Simulation summary

## interstitial Co in phosphosilicate glass, one P to every eight Si, net charge +1, mean of the cells
r2SCAN results
remark: the glass is a bond-switching model
Bader charge of Co in the initial state of the migration: 0.82 e
initial-state total magnetic moment for migration: 2 Bohr magnetons
distance between Co and the closest neighboring atom in the initial configuration for migration: 1.96 Å
glass strain energy at the initial minimum of the migration path: 0.54 eV

## uncovered (0001) face of cobalt, surface Co atom (bonded to 9 Co, and to C and W of the adsorbate; 0.1 Å above the adsorbate-free surface's top heavy atom; one of 2 alike) beside intact adsorbed W(CO)6, surface coverage 1.19 nm⁻²
r²SCAN on r²SCAN+rVV10 geometries results
remark: at best metastable, as a reacted form is lower
initial-state Bader charge of Co (no core hole): -0.01 e
net Bader charge of the core-ionized cobalt atom, core-hole charge included: -0.08 e
local spin moment ms(Co) in the ground state: 1.31 Bohr magnetons
μ_spin(Co) with the core hole: 0.25 Bohr magnetons